r²SCAN+rVV10 with HSE06 band edges run on tetragonal ordered AlSb₀.₅As₀.₅ [P4̄m2, tetragonal], C substitutional on Al, an ordered alloy (remark: spin-orbit coupling matters here, and is left out; this method missed its lab check) finished: (+/0) charge transition level above the VBM = 0.81 eV, (+/0) charge transition level below the CBM = 0.52 eV, (0/-) charge transition level above the VBM = 1.17 eV, (0/-) charge transition level below the CBM = 0.17 eV
hybrid DFT (HSE06) run on wurtzite gallium mononitride, Mn substitutional on Ga paired with an O substitutional on N, charge +1, spin 2, about Cs symmetry, nucleus: Ga with 4 N at 1.94 to 1.97 Å, 3.18 Å from the atom with the most spin, mean of 2 alike (remark: the isotropic part lacks core polarization) finished: isotropic hyperfine parameter a(⁶⁹Ga) = 16.8 MHz, dipolar hyperfine coupling T(⁶⁹Ga) (A∥ = A_iso + 2T) = 1.21 MHz
PBEsol on r²SCAN geometries run on tetragonal Al₃Ru₂ [I4/mmm, tetragonal], vacancy-assisted Pt migration, on Ru's site, paired with a vacancy of Ru (remark: the same calculation in r2SCAN missed its lab check; an upper bound) finished: diffusion activation energy at constant vacancy concentration = 3.20 eV
PW6B95-D3(BJ)//ωB97X-D3(BJ) run on reactant complex of the gas-phase reaction RuCp2 + Si(NH2)(OSiH3)3 → Ru(NH2)Cp + Si(OSiH3)3(cyclo[CHCHCHCHCH]), singlet; second reactant: a molecular model of an amino group on oxide; surface modeled: silicon oxynitride (remark: not checked against measurements) finished: ΔH(298 K) relative to separated reactants = -35.0 kJ mol⁻¹